GGA-PBEsol predicts that tetragonal Hf2ZrTiO8 (No. 111) (remark: doubtful: the cell and its end members may not have kept one structure) has a formation energy referenced to the Pban phases of HfZrO4 and HfTiO4 of -8.059 meV per atom.